{"formula": "gaseous Mo(NtBu)Me2", "case": "name: (tert-butylimido)dimethylmolybdenum", "xc": "PBE0-D3(BJ)//ωB97X-D3(BJ)", "remark": "not checked against measurements", "VIE [eV]": 7.62, "adiabatic ionisation energy [eV]": 6.26, "vertical electron affinity (VEA) [eV]": 0.52}
{"formula": "vacuum-separated HfO2 (001) slab containing 6 cation planes and constructed from the non-centrosymmetric orthorhombic structure (space group Pca2_1)", "case": "polar c axis, 1 HF adsorbed on each surface per 26 Å² cell, surfaces labeled by the as-cut polarization", "xc": "r²SCAN+rVV10", "remark": "not checked against measurements; the film left that phase as it relaxed, and what it became depends on the search", "relaxation of the metal-layer spacing d_1,2 compared with the bulk crystal (first layer on the positive side of the polarization) [%]": 3.1, "relaxation of the metal-layer spacing d_2,3 compared with the bulk crystal (first layer on the positive side of the polarization) [%]": 4.2, "relaxation of the metal-layer spacing d_3,4 compared with the bulk crystal (first layer on the positive side of the polarization) [%]": 3.6, "relaxation of the metal-layer spacing d_4,5 compared with the bulk crystal (first layer on the positive side of the polarization) [%]": 3.4, "relaxation of the metal-layer spacing d_5,6 compared with the bulk crystal (first layer on the positive side of the polarization) [%]": 2.5}
{"formula": "Σ41 (910)[001] symmetric tilt grain boundary in fcc Rh", "xc": "LAK + Landauer transport", "remark": "the same calculation in r2SCAN missed its lab check", "specific resistance [fΩ m²]": 0.196, "mean reflection coefficient for electrons [%]": 32.0, "ballistic Landauer conductance per unit area [×10¹⁵ S/m²]": 1.630}
{"formula": "gaseous SeCl(SH)", "case": "name: chloro(sulfanyl)selenium", "xc": "ωB97X-D3(BJ)", "charge on the Se atom from Hirshfeld population analysis (HPA) [e]": 0.10, "charge on the Cl atom from Hirshfeld population analysis (HPA) [e]": -0.12, "Hirshfeld partial charge of the hydrosulfido ligand [e]": 0.02}
{"formula": "the reaction BN(CH3)2* → N(CH3)2* + B* on Mo(321)", "xc": "harmonic transition-state theory on optB88-vdW//rev-vdW-DF2", "remark": "the same calculation in rev-vdW-DF2 missed its lab check on barriers", "log10(k_1/s⁻¹), forward step, T = 200 °C": 1.4, "log10(k_1/s⁻¹), forward step, T = 300 °C": 3.5, "log10(k_1/s⁻¹), forward step, T = 400 °C": 5.0, "log10 of the reverse reaction rate per site in s⁻¹ at unit coverages and 300 °C": 3.4}
{"formula": "a free-standing (011) film of 6 cation layers cut from polar orthorhombic (Pca21) Hf0.5Zr0.5O2", "case": "polar axis c, Hf and Zr in alternate planes, with 1 × (OH⁻ added on the positive face and H⁺ added on the negative face) per 37 Å² cell", "xc": "r²SCAN+rVV10", "remark": "not checked against measurements; sensitive to the arrangement of H; the k-mesh can miss a band edge", "bulk-based EA of the positively polarized surface [eV]": 2.72, "χ (bulk CBM, P⁻ surface) [eV]": 1.62}
{"formula": "pristine Ru(0001)", "case": "reaction [C5H6O2]H* + AlMe2(OiPr) → [C5H6O2]AlMe(OiPr)* + CH4 (AlMe2(OiPr) = isopropoxodimethylaluminium) at a full inhibitor layer of acetylacetone (enol) (bound by Hacac → C5H7O2* + ½ H2; 2.5 per nm²), in-plane cell area 1.57 nm², pressure of the gas 10 Pa", "xc": "transition-state theory on r²SCAN+rVV10", "remark": "not checked against measurements; with estimated vibrations", "log10 of the net turnover frequency in s⁻¹ at 150 °C, neglecting competing reactions": -5.4, "log10 of the net turnover frequency in s⁻¹ at 250 °C, neglecting competing reactions": -2.4, "log10 of the net turnover frequency in s⁻¹ at 350 °C, neglecting competing reactions": -2.2}
{"formula": "Cl2 on clean monoclinic ZrO2(-111)", "case": "coverage 0.75 per nm², reacted: split into Cl (on O) and Cl (on Zr), 1 Cl-Cl bond opened", "xc": "rev-vdW-DF2//r²SCAN+rVV10", "remark": "not checked against measurements; other products may be lower", "reactive adsorption energy from the gas (negative if exothermic) [eV]": -1.22}
{"formula": "an adlayer of CH3O on Mo/Si-terminated tetragonal MoSi2(110)", "case": "1.25 nm² cell", "xc": "rev-vdW-DF2", "remark": "not checked against measurements; the surface itself rearranges; may be far too high, as forms that rebuild the surface were set aside", "Ē_f per adsorbate (θ = 12.0 nm⁻², zero of energy: CH4(g), H2O(g), H2(g)) [eV]": 0.97}
{"formula": "HF/Ge(100) at a coverage of 6.3 HF per nm², starting from the clean p(2×2) buckled-dimer surface", "case": "reaction HF(g) → HF(surface, split or whole), 1.28 nm² slab cell", "xc": "r²SCAN+rVV10", "remark": "this method missed its lab check on metals; a rebuilt layer, which a real surface needn't reach", "avg. reaction energy, zero to current coverage [eV]": -1.17, "average reaction energy from 4.7 per nm² to this coverage [eV]": -0.42}
{"formula": "methylated amorphous SiO2 with 2.8 × 10¹⁴ Si-CH3/cm² and 1.4 × 10¹⁴ OH/cm² (SiOCH model)", "case": "reaction OctPO3H2 → C8H18O3P* + H* (by O-H scission, opening one of the surface's Si-O bonds; OctPO3H2 = octylphosphonic acid), in-plane cell area 2.90 nm²", "xc": "rev-vdW-DF2//r²SCAN+rVV10", "remark": "r2SCAN+rVV10 missed its lab check on barriers; one patch of a glass that a learned potential made; the slab may have a lower form", "activation energy from the adsorbed state [eV]": 1.40, "E_TS − E(separated reactants) [eV]": 0.02}
{"formula": "clean wurtzite ZnO(10-10) surface", "case": "reaction Zn* + iPrOH(g) → Zn(OiPr)* + H* (on O) at a top Zn atom (originally bonded to 3 O), 1.34 nm² slab cell", "xc": "RPBE//r²SCAN+rVV10", "remark": "not checked against measurements", "reaction energy for uptake of the ligand [eV]": -0.64}